At the r²SCAN+rVV10 shifted to the HSE06 gap level, K2SCl4 [I4/mmm] shows an onset of direct absorption at 1 per μm of 4.13 eV, a calculated onset above band gap of 0.70 eV, an onset of direct absorption at 10 per μm of 4.51 eV, a direct absorption at 589 nm of 0.00 per μm and an efficiency of an ideal solar cell 0.5 μm thick by direct absorption of 0.4 %.

According to r²SCAN+rVV10, AgTe2Se4 [P-1] has a resistivity times mean free path along worst axis of 40.8 ×10⁻¹⁶ Ω m².

According to r²SCAN+rVV10, C6H20N6O8Pt [P-1] has a nearest neighbours (O–H) of 1.00 Å, a nearest neighbours (N–H) of 1.02 Å, a nearest neighbours (C–H) of 1.09 Å, a nearest neighbours (O–N) of 1.24 Å, a nearest neighbours (C–N) of 1.29 Å and a nearest neighbours (Pt–N) of 2.01 Å.

According to r²SCAN+rVV10, SrTeSe2 [Cmc21] has an electrons per atom (filled shells, Te 5s) of 1.9, a band centre from the valence band top (filled shells, Te 5s) of -11.56 eV, an electrons per atom (filled shells, Te 5p) of 3.9, a band centre from the valence band top (filled shells, Te 5p) of -3.47 eV, an electrons per atom (filled shells, Se 4p) of 4.8 and a band centre from the valence band top (filled shells, Se 4p) of -2.72 eV.

According to DFT (r2SCAN), Sr2Ir3 [Cmce] has a plasma frequency of 3.76 eV, a rms Fermi velocity of 4.79 ×10⁵ m/s, a resistivity times mean free path of 18.2 ×10⁻¹⁶ Ω m², a lowest plasma frequency of 0.74 eV, a highest plasma frequency of 5.06 eV and a resistivity times mean free path along best axis of 10.2 ×10⁻¹⁶ Ω m².

At the r²SCAN with spin–orbit coupling level, KBi(SO4)2 [R32] shows a valence spin splitting of 5 meV, a conduction spin splitting of 14 meV and a conduction spin splitting coefficient α of 0.09 eV Å.

At the DFT (r2SCAN) level, La4Pd2Ga5 [P2/m] shows an electrons per atom (filled shells, Ga 4s) of 1.2, a band centre from the Fermi level (filled shells, Ga 4s) of -5.99 eV, an electrons per atom (filled shells, Ga 4p) of 2.0 and a band centre from the Fermi level (filled shells, Ga 4p) of -2.11 eV.

According to r²SCAN+U, Co2O3F [Cmce] has a magnetic moment of 0.00 μB per atom.

At the DFT (r2SCAN) level, the 237Np Mössbauer resonance in GaNpSn2Br8 [P2/m] shows an isomer shift against NpAl2 (Np) of 29 mm/s.

At the DFT (r2SCAN) level, Sc2TaCo2 [Immm] shows a plasma frequency of 3.36 eV, a rms Fermi velocity of 3.52 ×10⁵ m/s, a resistivity times mean free path of 17.2 ×10⁻¹⁶ Ω m², a lowest plasma frequency of 1.92 eV, a highest plasma frequency of 4.65 eV and a resistivity times mean free path along best axis of 9.55 ×10⁻¹⁶ Ω m².

At the r²SCAN+rVV10 level, CsCuPaS4 [P21/m] shows an interband ε2 (3 eV) of 4.3 and an interband ε2 (5 eV) of 3.9.

At the r²SCAN+U level, RbCoRuF6 [P-1] shows a formation energy of -2.33 eV per atom.